Computed values

* TlCdRhCl6 (P312): SCAN+rVV10 enthalpy of formation -1.1 eV/atom
* MoAl (P4/mmm, no. 123): EAM (force field) lowest zone-center optical phonon frequency (negative if imaginary) 160.8 cm-1